We ran r2SCAN molecular dynamics on one impact of a neutral 25 eV Ar atom on Si(111):CH3 (1 ML, atop every top Si) (incident along the normal, aimed at a point 0.1 Å from the highest Si atom, on a line that passes 0.96 Å from H 2.3 Å above the top and 0.99 Å from H 2.3 Å above the top, slab at 0 K, depths below the host's highest atom, negative above it) (remark: one trajectory, not a mean) and found that its shortest projectile–atom distance in the 1.2 fs snapshot is 3.17 Å, its shortest projectile–atom distance in the 7.1 fs snapshot is 2.56 Å, its shortest projectile–atom distance in the 13.1 fs snapshot is 2.03 Å, its shortest projectile–atom distance in the 19.8 fs snapshot is 1.73 Å, its shortest projectile–atom distance in the 31.5 fs snapshot is 1.74 Å and its shortest projectile–atom distance in the 72.1 fs snapshot is 2.44 Å.